First-principles data

According to DFT (PBEsol), a (10-10) film of ZrAuIn (about 12 Å thick (on the ordered crystal's own axes), with Cu for the outermost Au) has an E<sub>vac</sub> − E<sub>F</sub> of 3.79 eV. At the DFT (LDA) level, Ir<sub>2</sub>Pd<sub>3</sub>(10-11) surface (space group #166) (9.4 Å thick film) shows an E<sub>vac</sub> − E<sub>F</sub> of 5.29 eV. At the DFT (PBEsol) level, orthorhombic EuCoO<sub>3</sub>(001) surface (10.5 Å thick film) shows an E<sub>vac</sub> − E<sub>F</sub> of 5.11 eV. According to DFT (r2SCAN), Co<sub>4</sub>PtNi(11-20) surface (space group #191) (8.0 Å thick film) has an E<sub>vac</sub> − E<sub>F</sub> of 4.92 eV. According to DFT (PBEsol), Co<sub>4</sub>Al<sub>5</sub>Si(010) surface (space group #12) (7.9 Å thick film) has an E<sub>vac</sub> − E<sub>F</sub> of 4.74 eV. According to DFT (r2SCAN), VRhNiZn(110) surface (space group #99) (3.8 Å thick film) has an E<sub>vac</sub> − E<sub>F</sub> of 4.53 eV. At the HISS level, LaY<sub>5</sub>Bi<sub>6</sub>(010) surface (space group #12) (20.0 Å thick film) shows an E<sub>vac</sub> − E<sub>F</sub> of 4.00 eV. At the hybrid DFT (HSE06) level, MnIr<sub>3</sub>(111) surface (space group #221) (4.4 Å thick film) shows an E<sub>vac</sub> − E<sub>F</sub> of 4.87 eV. According to DFT (r2SCAN), Mg<sub>2</sub>LaInSi(100) surface (space group #107) (4.4 Å thick film) has an E<sub>vac</sub> − E<sub>F</sub> of 3.39 eV. At the DFT (PBEsol) level, Pd<sub>8</sub>SbTe<sub>2</sub>(100) surface (space group #12) (7.1 Å thick film) shows an E<sub>vac</sub> − E<sub>F</sub> of 4.55 eV. According to DFT (PBEsol), a (10-10)-cut slab of Ti<sub>6</sub>Bi<sub>2</sub>P (≈12-Å-thick layer with the outermost Ti substituted by Ta, indices in the ordered crystal's lattice basis) has an E<sub>vac</sub> − E<sub>F</sub> of 4.13 eV. Experiment gives Cu3Ge (ε1, orthorhombic, Pmmn) a work function of 4.47 eV (film, epitaxial on c-plane sapphire, average, calibrated against HOPG, KPFM). At the hybrid DFT (HSE06) level, the (001) surface of ε1-Cu3Ge (space group Pmmn) (9.0 Å film) shows an E<sub>vac</sub> − E<sub>F</sub> of 4.58 eV. According to hybrid DFT (HSE06), Sr<sub>2</sub>PtAl(11-20) surface (space group #160) (4.3 Å thick film) has an E<sub>vac</sub> − E<sub>F</sub> of 2.58 eV. At the DFT (r2SCAN) level, the (10-10) surface of MgHf2Pt4Zn (space group R-3m) (6.5 Å film) shows an E<sub>vac</sub> − E<sub>F</sub> of 3.93 eV. At the PBEsol+SOC level, the (101) surface of Ni5Cu (space group P4/mmm) (4.8 Å film) shows an E<sub>vac</sub> − E<sub>F</sub> of 4.84 eV. According to HISS+SOC, the (100) surface of Ta2Nb (space group I4/mmm) (8.2 Å film) has an E<sub>vac</sub> − E<sub>F</sub> of 3.58 eV.